* ordered Sc0.5Al0.5N (Pmc21): r2SCAN hole Fröhlich coupling constant 1.4, Fröhlich α for electrons 1.8
* LaMgCuP2 (P3m1): r2SCAN (remark: without LO-TO splitting) highest Γ-point phonon frequency 375 cm^-1
* YTaO4 (P21/c), holes: HSE06+SOC Seebeck coefficient at 600 K and a carrier concentration of 1e+18 cm⁻³ 727 μV/K, Seebeck coefficient at 600 K and a carrier concentration of 1e+19 cm⁻³ 529 μV/K, Seebeck coefficient at 600 K and a carrier concentration of 1e+20 cm⁻³ 331 μV/K, Seebeck coefficient at 600 K and a carrier concentration of 1e+21 cm⁻³ 144 μV/K
* CaMgSi2P4 (I-4): r2SCAN (remark: signs depend on the cell's orientation) second-order NLO tensor element d14 20.1 pm/V, second-order NLO tensor element d31 -8.37 pm/V
* CoVO4 (C2/m), at 600 K: r2SCAN+U κph ∥ a 9.5 W m⁻¹ K⁻¹, lattice thermal conductivity along [010] 13 W m⁻¹ K⁻¹, κL along c 7.5 W m⁻¹ K⁻¹
* CaAlPO (Pmc21): r2SCAN (remark: signs depend on the cell's orientation) Pockels coefficient r33 1.29 pm/V, Pockels coefficient r23 0.62 pm/V, Pockels coefficient r13 0.42 pm/V, Pockels coefficient r42 0.17 pm/V, Pockels coefficient r51 0.07 pm/V
* Cu2GeS3 (Imm2), holes: HSE06+SOC Seebeck coefficient at 300 K and a carrier concentration of 1e+18 cm⁻³ 531 μV/K, Seebeck coefficient at 300 K and a carrier concentration of 1e+19 cm⁻³ 335 μV/K, Seebeck coefficient at 300 K and a carrier concentration of 1e+20 cm⁻³ 154 μV/K, Seebeck coefficient at 300 K and a carrier concentration of 1e+21 cm⁻³ 31 μV/K
* Cu2CrS4 (I-42m): r2SCAN+SOC (remark: The undoped crystal's own electrons and holes change the coefficient by 10 μV/K or more up to 10¹⁹ per cm³ at 600 K and up to 10²⁰ at 900 K, and the second set's often at heavier doping and lower temperature too. Those values hang on the gap, and on giving electrons and holes the same relaxation time. r2SCAN usually makes a gap too narrow. HSE06 gives these bands a gap of 1.15 eV) intrinsic Seebeck coefficient along the a axis at 300 K 458 μV/K, intrinsic Seebeck coefficient along the a axis at 600 K 271 μV/K, intrinsic Seebeck coefficient along the a axis at 900 K 206 μV/K, intrinsic c-axis thermopower at 300 K -776 μV/K, intrinsic c-axis thermopower at 600 K -266 μV/K, intrinsic c-axis thermopower at 900 K -6 μV/K
* Ca9O2F14 (P-3): r2SCAN mass-specific isochoric heat capacity at 298 K 0.819 kJ/(kg K)
* TlC3H2Se (P-1), p-type carriers: HSE06+SOC Seebeck coefficient at 900 K and a carrier concentration of 1e+18 cm⁻³ 709 μV/K, Seebeck coefficient at 900 K and a carrier concentration of 1e+19 cm⁻³ 511 μV/K, Seebeck coefficient at 900 K and a carrier concentration of 1e+20 cm⁻³ 314 μV/K, Seebeck coefficient at 900 K and a carrier concentration of 1e+21 cm⁻³ 125 μV/K
* LaScTe3 (Pnma): r2SCAN+rVV10 average vibrational frequency of the lanthanum atoms 92 cm^-1, average vibrational frequency of the scandium atoms 187 cm^-1, average vibrational frequency of the tellurium atoms 97 cm^-1
* 1T-platinum disulphide (P-3m1): r2SCAN and r2SCAN+rVV10 highest polar LO phonon frequency 328 cm^-1
* Ba3SnS4 (Pmm2): r2SCAN powder SHG coefficient 103 pm/V, max. d_SHG (all polarizations parallel) 183 pm/V, nonlinear optical Miller delta δM 0.774 pm/V
* Ba2MnGe2O7 (P-421m), at 300 K: r2SCAN+U κph 1.8 W m⁻¹ K⁻¹, lattice thermal conductivity κ_pure of isotopically pure material 1.8 W m⁻¹ K⁻¹, lattice thermal conductivity of a polycrystal with 100 nm grains 1.4 W m⁻¹ K⁻¹, phonon thermal diffusivity Dph 0.94 mm²/s, heat capacity at constant volume (Cv) 1.95 MJ/(m³ K), heat-capacity-weighted anharmonic phonon linewidth as a percentage of frequency 3.8
* CsGa3 (I-4m2): r2SCAN ⟨ħω_LO⟩ 14 meV
* Ti2(SO4)3 (P-1): r2SCAN+U frequency-pressure slope of the highest phonon mode 0.9 cm-1/GPa, Grüneisen constant of the highest-frequency vibration 0.03, bulk modulus 41 GPa
* Mg2Ni9O13 (C2/m): r2SCAN+U heat of formation -1.37 eV per atom
* SrGa2S4 (strontium gallium sulfide) (Cccm), evaluated at temperature T = 600 K: r2SCAN 50% quantile of the κL-weighted phonon frequency distribution for a 100 nm grain size 59 cm^-1, 90% quantile of the κL-weighted phonon frequency distribution for a 100 nm grain size 169 cm^-1
* ZnIn2Se4 (zinc indium selenide) (I-4): r2SCAN+rVV10 mass-specific isochoric heat capacity at 298 K 0.273 kJ/(kg K)
* M-type GdTaO4 (C2/c): PBEsol high-frequency dielectric constant 4.91, ionic part of the relative permittivity 15.5, refractive index n 2.22, birefringence δ 0.133, below-bandgap Fresnel reflectance 0.143, electronic dipole polarizability 10.1 Å³ per formula unit
* Y6SeO12 (R-3), evaluated at temperature T = 300 K: r2SCAN κph 5.8 W m⁻¹ K⁻¹, lattice thermal conductivity κ_pure of isotopically pure material 5.8 W m⁻¹ K⁻¹, lattice thermal conductivity of a polycrystal with 100 nm grains 3.8 W m⁻¹ K⁻¹, phonon thermal diffusivity Dph 2.4 mm²/s, heat capacity at constant volume (Cv) 2.45 MJ/(m³ K), heat-capacity-weighted anharmonic phonon linewidth as a percentage of frequency 1.7
* PbP7 (P21/c), p-type carriers: r2SCAN+SOC (remark: The undoped crystal's own electrons and holes change the coefficient by 10 μV/K or more up to 10¹⁸ per cm³ at 900 K, and the second set's often at heavier doping and lower temperature too. Those values hang on the gap, and on giving electrons and holes the same relaxation time. r2SCAN usually makes a gap too narrow. HSE06 gives these bands a gap of 1.21 eV) Seebeck coefficient at 300 K and a carrier concentration of 1e+18 cm⁻³ 472 μV/K, Seebeck coefficient at 300 K and a carrier concentration of 1e+19 cm⁻³ 280 μV/K, Seebeck coefficient at 300 K and a carrier concentration of 1e+20 cm⁻³ 118 μV/K, Seebeck coefficient at 300 K and a carrier concentration of 1e+21 cm⁻³ 18 μV/K
* ErBi2O4Br (P4/mmm), evaluated at temperature T = 300 K: r2SCAN 50% quantile of the κL-weighted phonon frequency distribution for a 100 nm grain size 71 cm^-1, 90% quantile of the κL-weighted phonon frequency distribution for a 100 nm grain size 324 cm^-1
* BaTeO4 (barium tellurate) (P21/c), evaluated at temperature T = 300 K: r2SCAN κph ∥ a 1.9 W m⁻¹ K⁻¹, lattice thermal conductivity along [010] 2.7 W m⁻¹ K⁻¹, κL along c 1.4 W m⁻¹ K⁻¹